Simulation summary

rev-vdW-DF2 gives cubic Sc$_2$C$_3$ (#220) (remark: not checked against measurements; has imaginary modes) a harmonic formation free energy at 200 °C of -0.440 eV/atom, a harmonic formation free energy at 300 °C of -0.446 eV/atom and a harmonic formation free energy at 400 °C of -0.453 eV/atom.

r2SCAN on r2SCAN+rVV10 geometries predicts that an m-ZrO$_2$ (-111) slab in vacuum (P21/c, 3 cation layers) (surface loading of 4 H$_2$O for every 44 Å² of each face) (remark: not checked against measurements) has an energy with respect to the bulk monoclinic (P21/c) phase and isolated H$_2$O at 0 K of -189.9 meV per cation.

B2GP-PLYP-D3(BJ)//ωB97X-D3(BJ) predicts that gaseous Ti(SH)4 (name: tetrakis(sulfanyl)titanium) (remark: not checked against measurements) has a vertical ionization energy of 9.68 eV, an IE_ad of 8.99 eV, an EA (vertical) of 1.58 eV, an adiabatic EA of 2.15 eV and an anion VDE of 2.50 eV.

HSE06 (relaxed in HSE06) predicts that interstitial H in amorphous InGaZnO4 (cooled at 3 K/ps) (mean over sites, Fermi level at the conduction band minimum, against ½H2) (remark: a learned potential made the glass; not checked against measurements) has an energy required to form the defect in charge state +1 of -0.65 eV and a defect formation energy ΔE$_f$(q = -1) with q = -1 limited to hydride geometries of 1.15 eV.

PBE0-D3(BJ)//ωB97X-D3(BJ) gives the gas-phase ion-pair formation e⁻ + CoCp(NH3) → CoCp⁻ + NH3⁺ + e⁻ (remark: not checked against measurements; a structure keeps a stray imaginary mode) a thermochemical onset at 0 K of 10.52 eV.

CCSD(T)//PBE0-D3(BJ) predicts that the gas-phase reaction AlH2(EtCp) → AlH2(CH3) + cyclo[C(CH2)CHCHCHCH] (remark: not checked against measurements) has a molar reaction enthalpy at 298 K of 149.5 kJ mol⁻¹.

ωB97M-V/SMD//B3LYP-D4 predicts that the first transition state in the aqueous cleavage of the Si-C bond of Si(CH3)2(OH)-CH3 (a cluster model of a low-k organosilicate) by water (3 further explicit waters, in pure water, dissociative path; at this point: Si-C breaks and 3 H transfers) has a Wiberg bond order between the central Si and the leaving C of 0.45, an intrinsic atomic orbital (IAO) charge on the Si center of 1.60 e and an intrinsic atomic orbital (IAO) charge of the departing carbon of -0.90 e.

r2SCAN+rVV10 with PBEsol's Born charges and ε∞ gives perovskite CaTiO3 ((001) film at +2% biaxial strain, space group Pmn21, pseudocubic axes a ≤ b, single domain at 0 K and fixed strain) (remark: this method missed its lab check; the cell is polar, so this may be a frozen ferroelectric's response; r2SCAN+rVV10 overestimates undoped CaTiO3's permittivity) a ΔD/(ε$_0$ ΔE) normal to the film between E = ±1 MV/cm of 76.7, an out-of-plane induced polarization at 1 MV/cm of 6.70 μC/cm² and a volumetric energy storage density (ESD) at 1 MV/cm applied across the film thickness of 3.28 J/cm³.

r2SCAN-D4//ωB97X-D3(BJ) gives fragmentation of the vapor-phase tetrahydrofuran complex InF$_3$(C4H8O) on electron capture into F⁻ and InF$_2$(C4H8O) (thf: tetrahydrofuran) (remark: not checked against measurements) a thermochemical onset at 0 K of 1.36 eV.

r²SCAN predicts that Ru monovacancy in a-Ru$_{50}$Ta$_{50}$ (site-averaged) (remark: not checked against measurements; a learned potential made the glass; only 2 sites gave a value; sites were chosen for an easy hop of the host's atom) has a Ru–vacancy exchange barrier for a neighbouring Ru atom of 0.70 eV.

ωB97M-V//ωB97X-D3(BJ) predicts that the gas-phase ion-pair dissociation e⁻ + SiCl(OSiH$_3$) → Si(OSiH$_3$)⁺ + Cl⁻ + e⁻ (remark: not checked against measurements) has a thermochemical onset at 0 K of 7.23 eV.

r2SCAN+rVV10 gives a slab model of the orthorhombic Pbcn Hf$_{0.5}$Zr$_{0.5}$O$_2$ (100) surface (free-standing, 6 cation layers) (-3% equibiaxial strain, adsorbate-free, plane-by-plane Hf/Zr alternation, hkl relative to a 4.9 × 5.7 × 5.2 Å cell) (remark: not checked against measurements) a bulk energy change from the unstrained monoclinic (P21/c) phase to the parent crystal at the slab's strain of 155.3 meV per cation.

rev-vdW-DF2 predicts that MoO(HCl)(NH$_2$)Cl$_2$ on Mo/N-terminated β-Mo$_2$N(001) (remark: this method missed its lab check) has a formation energy with Mo(s), HCl(g), NH$_3$(g), H$_2$O(g) and H$_2$(g) as reference species of -6.20 eV.

rev-vdW-DF2 predicts that the reaction Mo(PhEt)2* + O* → Mo(cyclo[C(CHCH3)CHCHCHCHCH])(PhEt)* + OH* on Mo(321) (PhEt: ethylbenzene) (remark: this method missed its lab check; the barrier may be too low, as DFT didn't follow the whole path) has an E$_a$ relative to separately adsorbed reactants of 1.41 eV.

r2SCAN+rVV10 gives iridium (111) surface, bare before adsorption, with 7.9 × 10¹⁴ Br atoms/cm² adsorbed (0.76 nm² supercell) a mean QTAIM (Bader) atomic charge in the starting surface, surface Ir subsequently bonded to 1 added Br of -0.07 e, a mean Bader charge of surface Ir bonded to 1 added Br, after modification of 0.07 e, an average initial length of the Ir–Ir back bonds left unbroken by the modification, for surface Ir atoms that bond to 1 added Br of 2.699 angstrom and a final mean length of surviving Ir–Ir back bonds at surface Ir coordinated by 1 added Br of 2.702 angstrom.

RPBE ΔSCF on r2SCAN+rVV10 geometries gives a surface N atom (bonded to 2 Ti, and to N of the adsorbate; 1.1 Å above the adsorbate-free surface's top heavy atom) beside adsorbed atomic N on bare TiN(100) (coverage 0.86 per nm²) (remark: its lab check passed, but had no case like this; a bond of the surface opens) an E$_B$(N 1s) (E$_F$ = 0, calibrated to one experimental line) of 397.10 eV and a N 1s binding energy shift relative to the substrate peak of -0.12 eV.

r2SCAN on r2SCAN+rVV10 geometries gives a C atom (bonded to 3 H and Si; one of 3 alike) of intact adsorbed SiMe3(OMe) on bare Cu(111) surface (surface coverage 1.14 nm⁻²) an atoms-in-molecules (AIM) charge on C in the ground state of -0.76 e and an initial-state ΔBE(C 1s) range across like atoms (max − min) of 0.18 eV.

RPBE//rev-vdW-DF2 predicts that the dissociation of Al(CH₃CH(CH₂)CH₃)Cl₂* into AlCl₂* and CH₃CH(CH₂)CH₃* on Al-terminated Al₃Ta(110) (remark: this method puts whole depositions too far uphill) has an energy of reaction with all species adsorbed separately of 0.42 eV.

r2SCAN+rVV10 gives the reaction BCl3(g) → BCl2* + Cl* (dissociative adsorption) at neighbouring atoms of two dimers in one row (bare Ge and bare Ge) on otherwise H-covered Si(001) with a (2×1) reconstruction (2.36 nm² supercell) a B–Ge distance for the bond formed in the reaction, in the product of 2.05 angstrom and a Cl–Ge distance for the bond formed in the reaction, in the product of 2.20 angstrom.

optB88-vdW//rev-vdW-DF2 gives the reaction Ti(CH3)2Cp2* → Ti(CH2)(CH3)Cp2* + H* on Si-terminated TiSi(210) (axes b < c < a) (remark: the same calculation in rev-vdW-DF2 missed its lab check; the barrier may be too low, as DFT didn't follow the whole path) an activation energy from the adsorbed reactant of 1.08 eV and a saddle-point energy with respect to the gaseous reactant of -0.10 eV.

PBEsol ΔSCF on r2SCAN+rVV10 geometries gives a C atom (in CH3O2S; bonded to 3 H and S) of reacted MeSO3H (split into CH3O2S (on Ru) and OH (on Ru)) on bare Ru(0001) surface (surface coverage 0.99 nm⁻²) (remark: its lab check passed, but had no case like this; other products may be lower) an E$_B$(C 1s) (E$_F$ = 0, calibrated to one experimental line) of 285.17 eV.

r²SCAN gives ZrCu2Zn (Fm-3m) (r2SCAN structure) a mean Fermi velocity v$_F$ of 6.14 ×10⁵ m/s.

transition-state theory on ωB97M-V//r2SCAN+rVV10 gives the reaction O-H* + O-Hf(C5H5)(NMe2)2* → (O)2Hf(C5H5)(NMe2)* + HNMe2 (later ligand exchange; following O-H* + HfCp(NMe2)3 → O-Hf(C5H5)(NMe2)2* + HNMe2; the grafted Hf is bonded to one O and one OH of the surface) on hydroxylated hexagonal La$_2$O$_3$(0001) surface with 10.0 OH/nm² (1.20 nm² supercell) (remark: r2SCAN+rVV10 missed its lab check on barriers; the products lie above the transition state) a log10[k(100 °C)/s⁻¹] of 9.1, a log10[k(200 °C)/s⁻¹] of 9.9, a log10[k(300 °C)/s⁻¹] of 10.4 and a log10[k(400 °C)/s⁻¹] of 10.8.

HSE predicts that nickel on the copper site in cubic cuprous oxide (#224) has a shortest Ni–O bond length, q = +1 of 1.82 angstrom, an off-center distance of the Ni dopant, charge state +1 of 0.00 angstrom, a shortest Ni–O bond length, q = 0 of 1.87 angstrom, an off-center distance of the Ni dopant, charge state 0 of 0.00 angstrom, a shortest Ni–O bond length, q = -1 of 1.83 angstrom and an off-center distance of the Ni dopant, charge state -1 of 0.00 angstrom.